Calculations on KLaSn2O6 (P4/mmm) with BLYP+D3(BJ) yield a volume of 14.0 Å³/atom.